Within r²SCAN shifted to the HSE06 gap, Li<sub>2</sub>CuPtO<sub>4</sub> (P2/m, #10) is found to have a refractive index at 589 nm (at 20° from a) of 2.16, a refractive index at 589 nm (at 48° from c) of 2.37 and a refractive index at 589 nm (at 4° from b) of 2.43.
Cs<sub>3</sub>Pr<sub>2</sub>TmS<sub>6</sub> (C2/m, #12) was studied in HSE (remark: 4f levels left out), where its computed least direct gap equals 3.27 eV.
Within r²SCAN shifted to the HSE06 gap + spin-orbit coupling, Rb<sub>3</sub>Bi<sub>2</sub>ScSe<sub>6</sub> (C2/m, #12) is found to have a refractive index at long wavelengths of 2.89, an electronic permittivity of 8.36, a refractive index at 589 nm of 4.28, a birefringence at long wavelengths of 0.419, a birefringence at 589 nm of 1.553 and an onset of direct absorption at 1 per μm of 1.96 eV.
Ba<sub>2</sub>MgRhO<sub>6</sub> (Fm-3m, #225) was studied in r²SCAN, where its field gradient's asymmetry (Rh) equals 0.00, its field gradient Vzz (O) equals 8.54 ×10²¹ V/m², its field gradient's asymmetry (O) equals 0.00, its quadrupole coupling size (O) equals 5.29 MHz and its highest NQR line (O) equals 1.59 MHz.
Within r²SCAN, Sr<sub>6</sub>ZnIr<sub>2</sub>O<sub>12</sub> (C2/m, #12) is found to have a mean Bader basin volume (Sr) of 16.6 Å³, a mean Bader basin volume (Zn) of 8.0 Å³, a mean Bader basin volume (Ir) of 10.8 Å³ and a mean Bader basin volume (O) of 13.6 Å³.
Y6Ge2PS3 (C2/m) was studied in r²SCAN, where its volume equals 23 Å³ per atom.
V2PuPbO8 (C2/m) was studied in r²SCAN+U, where its site moments (Pu) equals 3.52 μB.
Within r²SCAN, Hf<sub>3</sub>NbCo<sub>8</sub> (R3m, #160) is found to have an elastic constant (C11) of 314 GPa, an elastic constant (C12) of 136 GPa, an elastic constant (C13) of 121 GPa, an elastic constant (C33) of 331 GPa, an elastic constant (C44) of 82.1 GPa and an elastic constant (C14) of -18.4 GPa.
TaCoSi (P2<sub>1</sub>/m, #11) was studied in r²SCAN, where its interband ε2 (3 eV) equals 17 and its interband ε2 (5 eV) equals 10.
BaBiZnF<sub>7</sub> (P2<sub>1</sub>/c, #14) was studied in r²SCAN, where its nearest neighbours (Zn–F) equals 1.92 Å, its nearest neighbours (Bi–F) equals 2.21 Å and its nearest neighbours (Ba–F) equals 2.66 Å.
ScMgPdPt (F-43m, #216) was studied in r²SCAN, where its electrons per atom (filled shells, Sc 3d) equals 1.8, its band centre from the Fermi level (filled shells, Sc 3d) equals -2.89 eV, its electrons per atom (filled shells, Pd 4d) equals 9.4, its band centre from the Fermi level (filled shells, Pd 4d) equals -3.44 eV, its electrons per atom (filled shells, Pt 5d) equals 9.2 and its band centre from the Fermi level (filled shells, Pt 5d) equals -3.67 eV.
Within r²SCAN, Ni<sub>8</sub>AlB<sub>2</sub> (C2/m, #12) is found to have a volume of 10 Å³ per atom.
Ti2NbBi (P4/mmm) was studied in r²SCAN, where its electrons per atom (filled shells, Ti 3d) equals 2.9, its band centre from the Fermi level (filled shells, Ti 3d) equals -1.47 eV, its electrons per atom (filled shells, Nb 4d) equals 4.5, its band centre from the Fermi level (filled shells, Nb 4d) equals -1.60 eV, its electrons per atom (filled shells, Bi 6s) equals 1.5 and its band centre from the Fermi level (filled shells, Bi 6s) equals -12.22 eV.
Ag6AtCl5 (C2/m) was studied in HSE, where its computed least direct gap equals 1.95 eV, its computed band gap with spin-orbit coupling equals 1.54 eV and its computed least direct gap with spin-orbit coupling equals 1.64 eV.
Within r²SCAN, Pd<sub>7</sub>SnBi<sub>2</sub>As<sub>2</sub> (I4/mmm, #139) is found to have a mean Bader charge (Pd) of -0.28 e, a mean Bader charge (Sn) of 0.83 e, a mean Bader charge (Bi) of 0.45 e and a mean Bader charge (As) of 0.12 e.
Within HSE, C22H28N6O8Zn (P-1) is found to have a computed band gap of 3.7 eV.